First-principles data

rhombohedral Na2YScSeS3 (R3m)
functional: r²SCAN
density: 3.34 g/cm³
decomposition energy (negative if stable): 15 meV atom⁻¹
cohesive energy (E_coh): 4.74 eV per atom

orthorhombic ZrSn2O6 (Pmn2_1)
functional: r²SCAN
density: 6.34 g/cm³
decomposition energy (negative if stable): 24 meV atom⁻¹
cohesive energy (E_coh): 5.72 eV per atom

hexagonal Mg2Pt (P6_222)
functional: r²SCAN
density: 8.01 g/cm³
cohesive energy (E_coh): 3.67 eV per atom
electronic DOS g(E_F): 0.355 per eV per atom

tetragonal AgBS2 (I-42d)
functional: r2SCAN+rVV10
density: 4.76 g/cm³
decomposition energy (negative if stable): 22 meV atom⁻¹
cohesive energy (E_coh): 4.25 eV per atom

tetragonal Ti4TaN4 (I4/m)
functional: r²SCAN
density: 7.44 g/cm³
decomposition energy (negative if stable): 41 meV atom⁻¹
cohesive energy (E_coh): 6.78 eV per atom
electronic DOS g(E_F): 0.40 per eV per atom

Ag3Sn5P6 (I-43m)
functional: r²SCAN
density: 5.62 g/cm³
decomposition energy (negative if stable): 19 meV atom⁻¹
cohesive energy (E_coh): 3.27 eV per atom

tetragonal SrCaNi2H6 (P4/nmm)
functional: r²SCAN
density: 4.48 g/cm³
decomposition energy (negative if stable): 17 meV atom⁻¹
cohesive energy (E_coh): 3.20 eV per atom
electronic DOS g(E_F): 0.18 per eV per atom

TaRuP (F-43m)
functional: r²SCAN
density: 10.56 g/cm³
decomposition energy (negative if stable): 219 meV atom⁻¹
cohesive energy (E_coh): 6.48 eV per atom

trigonal Ge2TeCl3 (P3m1)
functional: r2SCAN+rVV10
density: 3.99 g/cm³
decomposition energy (negative if stable): 159 meV atom⁻¹
cohesive energy (E_coh): 3.01 eV per atom
electronic DOS g(E_F): 0.28 per eV per atom

monoclinic Nb2SiTe4 (P2_1/c)
functional: r2SCAN+rVV10
density: 6.58 g/cm³
decomposition energy (negative if stable): -26 meV atom⁻¹
cohesive energy (E_coh): 4.62 eV per atom

monoclinic NaGaSi7 (C2/m)
functional: r²SCAN
density: 2.69 g/cm³
cohesive energy (E_coh): 4.09 eV per atom

monoclinic BaBi2O4 (C2/m)
functional: r2SCAN+rVV10
density: 7.80 g/cm³
decomposition energy (negative if stable): -11 meV atom⁻¹
cohesive energy (E_coh): 4.55 eV per atom

Cr3ReB8 (Pm)
functional: r²SCAN
density: 7.38 g/cm³
decomposition energy (negative if stable): 68 meV atom⁻¹
cohesive energy (E_coh): 5.94 eV per atom
electronic DOS g(E_F): 0.28 per eV per atom

tetragonal CoGa2 (P4/mmm)
functional: r²SCAN
density: 7.52 g/cm³
decomposition energy (negative if stable): -16 meV atom⁻¹
cohesive energy (E_coh): 3.67 eV per atom
electronic DOS g(E_F): 0.52 per eV per atom

tetragonal MgAg4 (I4/m)
functional: r²SCAN
density: 8.69 g/cm³
decomposition energy (negative if stable): 2 meV atom⁻¹
cohesive energy (E_coh): 2.74 eV per atom
electronic DOS g(E_F): 0.27 per eV per atom

orthorhombic Co3RuB5 (Cmcm)
functional: r²SCAN
density: 7.71 g/cm³
decomposition energy (negative if stable): 157 meV atom⁻¹
cohesive energy (E_coh): 5.85 eV per atom
electronic DOS g(E_F): 0.41 per eV per atom